orthorhombic rubidium magnesium telluride (Rb₂Mg₃Te₄) [C222] was studied in r²SCAN+rVV10, where its shear modulus G equals 10.9 GPa and its Young's modulus (Y) equals 27.8 GPa.